Simulation summary

Formula & Space group & Case & Theory & Remark & Result \\
\hline
a-In–Ga–Zn–O with cation ratio In:Ga:Zn = 10:1:1 & - & metal atom (of those within 4 Å) whose 1s level changes most at an O vacancy (charge +2) & LAK ΔSCF on r2SCAN geometries & not checked against measurements; a learned potential made the glass; without the cell's charged background, about 0.2 eV higher per unit of positive charge; some sites aren't minima in HSE06; some sites include a lasting rearrangement of the glass & lowest Zn 2p chemical shift from the mean zinc binding energy in the defect-free film (5 sites where the atom is zinc) 0.05 eV; Zn 2p chemical shift with respect to the average Zn 2p binding energy in the defect-free film, highest of 5 sites where that atom is zinc 0.67 eV \\
gaseous Sn(OMe)2 & - & name: dimethoxotin & binary-encounter-Bethe (BEB) theory on G0W0 levels//ωB97X-D3(BJ) & not checked against measurements & total electron-impact ionization cross section at 70 eV 14.0 Å²; total electron-impact ionization cross section at 100 eV 13.6 Å²; total electron-impact ionization cross section at 200 eV 10.9 Å²; total electron-impact ionization cross section at 500 eV 6.44 Å²; total electron-impact ionization cross section at 1000 eV 3.91 Å² \\
D0₂₃-ZrAl3(110) (Al-terminated) with an adlayer of C atoms & - & in-plane cell area 1.47 nm² & r2SCAN+rVV10//rev-vdW-DF2 & not checked against measurements; the surface itself rearranges; lies above a mixture of thinner and denser layers in rev-vdW-DF2 & ΔE_f per adsorbate at 4.1 nm^-2 vs. CH4(g) and H2(g), mean 2.38 eV; ΔE_f per adsorbate at 6.1 nm^-2 vs. CH4(g) and H2(g), mean 2.13 eV \\
Al3Zr4 & #191 & aluminum-site vacancy next to a nitrogen interstitial defect (V_Al–N_i) & r²SCAN & - & defect relaxation volume (189-site supercell) 7.3 Å3; separation between the defect atom and its nearest Zr neighbour 2.01 Å; d(N–vac) 2.76 Å \\